compound & symmetry & system & theory & result \\
\hline
zinc-blende SZn & F-43m & vacancy-hydrogen pair (Vac_S–H_i), charge +1, C2v symmetry, atom: the defect's H, with 2 Zn as neighbours & r²SCAN & largest eigenvalue of the on-site force-constant matrix (all other atoms held fixed) 4.90 eV/Å²; self-force constant along the middle principal axis with the rest of the lattice frozen 2.31 eV/Å²; on-site force constant along the softest direction (all other atoms fixed) 1.43 eV/Å²; harmonic zero-point energy difference (H minus D) 46 meV \\
wurtzite AlN & P63mc & Mg on Al's site next to Si on Al's site, charge 0, C1 symmetry, atom: the defect's Si, with 4 N as neighbours & r²SCAN & largest eigenvalue of the on-site force-constant matrix (all other atoms held fixed) 35.6 eV/Å²; self-force constant along the middle principal axis with the rest of the lattice frozen 30.2 eV/Å²; on-site force constant along the softest direction (all other atoms fixed) 28.7 eV/Å² \\